Simulation summary

Q: What does HSE06 on r2SCAN geometries give for the recoil ejection of H from the surface of α-cristobalite SiO2(101) with 4.9 Si-H per nm² (kick along the outward normal to the H atom, which has 1 H-Si bond to the surface and is outermost, 1.63 nm² cell at 0 K) (remark: not checked against measurements)?
A: The rigid dissociation energy for loss of neutral H (no atoms relaxed) is 4.26 eV.

Task: estimate the HSE06 result for interstitial O in amorphous In-Ga oxide (In:Ga = 3:1) (at a site where it rests at charge 0 as a peroxide ion, with O bonded to Ga at 1.90 Å, In at 2.24 Å, In at 2.45 Å, and O bonded to In at 2.18 Å, In at 2.28 Å, Fermi level at the conduction band minimum, against ½O2) (remark: a learned potential made the glass; not checked against measurements, and a related check on crystals missed; one site in one model).
Answer: ΔEf (charge 0) 0.89 eV and ΔEf (charge -2) -0.20 eV

Q: What does r2SCAN-D4//ωB97X-D3(BJ) give for the gas-phase dissociative ionization e⁻ + AlH(NEtMe) → AlH + NEtMe⁺ (rearranged) + 2 e⁻ (remark: not checked against measurements)?
A: The thermochemical reaction threshold ΔE(0 K) is 7.96 eV.

Task: estimate the scalar-relativistic CCSD(T) result for an isolated neutral S–Hf atom pair (lowest electronic state found, head-on collision, by centre-of-mass energy) (remark: not checked against measurements; lacks spin-orbit coupling, which matters here; less sure, as one determinant describes the pair poorly).
Answer: closest-approach distance at 100 eV 1.046 angstrom

Q: What does r²SCAN give for the bound F–vacancy pair, with the vacancy on the N site, in TiAlN2 (space group I41/amd, tetragonal) (F next to 3 Al and 3 Ti)?
A: The partial charge on fluorine from Bader analysis is -0.95 e and the fluorine atomic volume V from Bader partitioning is 10.0 Å³.

Task: estimate the LAK on r2SCAN geometries result for a Ga atom (bonded to 4 O; 3.74 Å from the defect) at an O vacancy holding one H (charge -1; as H on metal; the missing O was bonded to 1 In and 3 Zn; nearest metals In at 1.4 Å, Zn at 2.2 Å, Zn at 2.4 Å, Zn at 3.0 Å and In at 3.2 Å) in am-InGaZnO4 (remark: such values missed their lab check; a learned potential made the glass; metals trap two of the electrons, and in HSE06 such forms are almost never as stable as charge +1; includes a lasting rearrangement of the glass).
Answer: ⁷¹Ga quadrupolar coupling constant C_Q -21.5 MHz

Q: What does CCSD(T)//ωB97X-D3(BJ) give for the gas-phase dissociative ionization e⁻ + MoF → Mo + F⁺ + 2 e⁻ (remark: not checked against measurements)?
A: The thermochemical reaction threshold ΔE(0 K) is 22.09 eV.

Task: estimate the PBEsol + Boltzmann transport with a constant mean free path result for Mo (space group Im-3m) (r2SCAN structure) (remark: not checked against measurements).
Answer: transverse orbital magnetoresistance Δρ/ρ at Bλ = 100 T nm (averaged over three axes) 0.67 %, transverse orbital magnetoresistance Δρ/ρ at Bλ = 1000 T nm (averaged over three axes) 26 %, longitudinal orbital MR (three-axis average, field × mean free path = 100 T nm) 0.060 % and longitudinal orbital MR (three-axis average, field × mean free path = 1000 T nm) 1.5 %

Task: estimate the r2SCAN+rVV10 result for single Mo atom on free-standing graphene with a six-atom vacancy (one ring removed) whose 6 edge atoms are each terminated by one F (at the transition state for passing through) (remark: the highest hop lies on one face, not in the crossing).
Answer: atom-to-midplane distance of the sheet 1.91 angstrom, Bader partial charge of molybdenum 1.00 e, Hirshfeld atomic spin moment, Mo 3.41 μB, total magnetic moment 4 μB, r_min(Mo–C) 2.04 angstrom and r_min(Mo–F) 2.09 angstrom

Task: estimate the r2SCAN+rVV10 result for one Kr atom in amorphous SiO2 with one OH group per six Si atoms (Si36O75H6 model) (at one cell's bottleneck, in a ring of 9 Si and 9 O atoms, centred 2.09 Å from the nearest atom of the undisturbed glass, closest contact Kr to O 2.74 Å, at the transition state) (remark: the glass is a bond-switching model).
Answer: atoms-in-molecules (AIM) charge on krypton 0.02 e, maximum displacement magnitude among the glass matrix atoms 0.93 angstrom and glass deformation energy E_def 1.06 eV

Q: What does HSE06 on r2SCAN geometries give for an O atom (neighbours Zn at 1.88 Å (which has 4 O), Zn at 2.02 Å (3 O), Zn at 2.05 Å (4 O), In at 2.24 Å (5 O); 2.55 Å from the defect) at interstitial H (charge 0; as H on metal; nearest metals Zn at 1.6 Å, Zn at 2.1 Å, Zn at 2.8 Å, Zn at 3.2 Å and In at 3.3 Å) in amorphous In-Ga-Zn oxide (In:Ga:Zn = 1:1:2) (remark: a learned potential made the glass; the structure isn't a minimum in HSE06; this form is never the stable one in HSE06)?
A: The local s spin magnetization inside the PAW sphere is 0.006 electrons and the p component of the local spin magnetization in the PAW sphere is 0.137 electrons.

Q: What does transition-state theory on rev-vdW-DF2//r2SCAN+rVV10 give for the reaction O-H* + HfCl4 → O-HfCl3* + HCl at a full inhibitor layer of hexanethiol (bound by HexSH + OH* → C6H13S* + H2O; 4.2 per nm²), less one molecule per cell, on a-HfO2 (6.7 OH/nm²) (1.19 nm² cell, gas at 10 Pa) (remark: not checked against measurements; one patch of a glass that a learned potential made; the separated products may be too high; with estimated vibrations)?
A: The Arrhenius activation energy of the gaseous product's desorption step, 250 °C is 0.17 eV and the common logarithm of k_des in s⁻¹ for the volatile product at 250 °C is 12.6.